{"formula": "nitrogen-containing Σ = 3 (112)[1-10] symmetrical tilt boundary in face-centred cubic Ir", "case": "interstitial segregant, 1.38 atoms/nm² of boundary", "xc": "PBEsol + Landauer transport", "remark": "the same calculation in r2SCAN missed its lab check on pure metals' clean boundaries; may not be converged", "Δγ_GB (specific resistance change from the clean GB) [fΩ m²]": -0.063, "AR [fΩ m²]": 0.499, "electron reflection coefficient R (mean) [%]": 50.1, "Landauer conductance per unit area [×10¹⁵ S/m²]": 1.003}
{"formula": "Mn at the Σ9 (221)[1-10] symmetric tilt grain boundary in fcc Rh", "case": "substituting for Rh, 4.62 solute atoms per nm²", "xc": "LDA + Landauer transport", "remark": "the same calculation in r2SCAN missed its lab check on pure metals' clean boundaries; what a magnetic solute adds depends strongly on the functional; may not be converged", "Δγ_GB (specific resistance change from the clean GB) [fΩ m²]": 0.106, "AR [fΩ m²]": 0.512, "electron reflection coefficient R (mean) [%]": 53.5, "Landauer conductance per unit area [×10¹⁵ S/m²]": 1.045}
{"formula": "B_i at the (110) twin boundary in NiSi (MnP structure)", "case": "areal solute density 1.47 atoms/nm²", "xc": "r²SCAN + Landauer transport", "remark": "this method missed its lab check on pure metals' clean boundaries; may not be converged", "Δγ_GB (specific resistance change from the clean GB) [fΩ m²]": 0.4, "AR [fΩ m²]": 1.57, "electron reflection coefficient R (mean) [%]": 48.7, "Landauer conductance per unit area [×10¹⁵ S/m²]": 0.3104}
{"formula": "Cu substituted on the Si site at the CoSi2 (fluorite) Σ9 (221)[1-10] symmetric tilt boundary", "case": "areal solute density 2.36 atoms/nm²", "xc": "r²SCAN + Landauer transport", "remark": "this method missed its lab check on pure metals' clean boundaries; may not be converged", "Δγ_GB (specific resistance change from the clean GB) [fΩ m²]": -0.24, "AR [fΩ m²]": 1.74, "electron reflection coefficient R (mean) [%]": 58.6, "Landauer conductance per unit area [×10¹⁵ S/m²]": 0.3365}
{"formula": "Ru at the Σ3 (112)[1-10] symmetric tilt grain boundary (coherent twin) in bcc W", "case": "substituting for W, 1.36 solute atoms per nm²", "xc": "LAK + Landauer transport", "remark": "the same calculation in r2SCAN missed its lab check on pure metals' clean boundaries; the functionals differ widely on the added resistance; may not be converged", "Δγ_GB (specific resistance change from the clean GB) [fΩ m²]": 0.040, "AR [fΩ m²]": 1.15, "electron reflection coefficient R (mean) [%]": 45.7, "Landauer conductance per unit area [×10¹⁵ S/m²]": 0.3974}
{"formula": "Ni solute at the Σ5(001) twist GB in bcc Mo", "case": "substituted for Mo, areal solute concentration 2.01 atoms/nm²", "xc": "PBEsol + Landauer transport", "remark": "the same calculation in r2SCAN missed its lab check on pure metals' clean boundaries; may not be converged", "Δγ_GB (specific resistance change from the clean GB) [fΩ m²]": -0.080, "AR [fΩ m²]": 0.989, "electron reflection coefficient R (mean) [%]": 55.7, "Landauer conductance per unit area [×10¹⁵ S/m²]": 0.5635}
{"formula": "Ni-doped (11-21)[1-100] symmetric tilt grain boundary in hcp Ru", "case": "substituted for Ru, areal solute concentration 1.19 atoms/nm²", "xc": "LAK + Landauer transport", "remark": "the same calculation in r2SCAN missed its lab check on pure metals' clean boundaries; may not be converged", "Δγ_GB (specific resistance change from the clean GB) [fΩ m²]": 0.040, "AR [fΩ m²]": 0.437, "electron reflection coefficient R (mean) [%]": 40.7, "Landauer conductance per unit area [×10¹⁵ S/m²]": 0.9304}
{"formula": "Ni on the Sc site at the Σ5 (310)[001] symmetric tilt grain boundary of L1_2 Al3Sc", "case": "areal solute density 0.95 atoms/nm²", "xc": "LAK + Landauer transport", "remark": "the same calculation in r2SCAN missed its lab check on pure metals' clean boundaries; may not be converged", "Δγ_GB (specific resistance change from the clean GB) [fΩ m²]": 0.3, "AR [fΩ m²]": 2.11, "electron reflection coefficient R (mean) [%]": 54.9, "Landauer conductance per unit area [×10¹⁵ S/m²]": 0.2605}
{"formula": "magnesium at the Σ7 (111) twist grain boundary in fcc Cu", "case": "substituted for Cu, areal solute concentration 0.86 atoms/nm²", "xc": "LAK + Landauer transport", "remark": "the same calculation in r2SCAN missed its lab check on pure metals' clean boundaries; the solute changed the boundary's structure; may not be converged", "Δγ_GB (specific resistance change from the clean GB) [fΩ m²]": -0.003, "AR [fΩ m²]": 0.102, "electron reflection coefficient R (mean) [%]": 10.2, "Landauer conductance per unit area [×10¹⁵ S/m²]": 1.002}
{"formula": "CsCl-type RuAl Σ3 (111)[1-10] symmetric tilt boundary with Ag replacing Ru", "case": "areal solute density 6.49 atoms/nm²", "xc": "LAK + Landauer transport", "remark": "the same calculation in r2SCAN missed its lab check on pure metals' clean boundaries; the solute hardly binds there; the solute's site lies off the boundary plane; may not be converged", "Δγ_GB (specific resistance change from the clean GB) [fΩ m²]": 0.49, "AR [fΩ m²]": 2.02, "electron reflection coefficient R (mean) [%]": 73.6, "Landauer conductance per unit area [×10¹⁵ S/m²]": 0.3654}
{"formula": "Ta substituting for Al at the Σ5 (310)[001] symmetric tilt grain boundary in θ-CuAl2", "case": "2.2 solute atoms per nm²", "xc": "PBEsol + Landauer transport", "remark": "the same calculation in r2SCAN missed its lab check on pure metals' clean boundaries; may include another fault beside the boundary; may not be converged", "Δγ_GB (specific resistance change from the clean GB) [fΩ m²]": 0.423, "AR [fΩ m²]": 0.870, "electron reflection coefficient R (mean) [%]": 45.4, "Landauer conductance per unit area [×10¹⁵ S/m²]": 0.5218}
{"formula": "CsCl-type NiAl Σ3 (111)[1-10] symmetric tilt boundary with Ag replacing Al", "case": "areal solute density 1.76 atoms/nm²", "xc": "LAK + Landauer transport", "remark": "the same calculation in r2SCAN missed its lab check on pure metals' clean boundaries; may not be converged", "Δγ_GB (specific resistance change from the clean GB) [fΩ m²]": 0.096, "AR [fΩ m²]": 0.814, "electron reflection coefficient R (mean) [%]": 46.7, "Landauer conductance per unit area [×10¹⁵ S/m²]": 0.5742}